| formula | space group | system | functional | result |
|---|---|---|---|---|
| trigonal ZrMoGeS₆ | P3m1, trigonal | - | PBEsol+DMFT | largest lasting moment of a d shell in the paramagnet 0.255 μB; largest instantaneous moment of a d shell 1.857 μB; mass enhancement of the quasiparticles 1.248 |
| orthorhombic InGaAsSb | Pmm2, orthorhombic | uniaxial [100] strain of -4.5%, laterally clamped | DFT-r2SCAN | energy relative to the unstrained cell 19.39 meV/atom; uniaxial stress, positive in tension -4.952 GPa |
| CaRuSi2 | P4/mmm | - | optB88-vdW | formation energy -0.34 eV per atom |
| rhombohedral Zn₂Mg₂SeTe₃ | R3m, rhombohedral | uniaxial strain ∥ [112̄0]: +2% | AM05 | volume 29.4 Å³ per atom |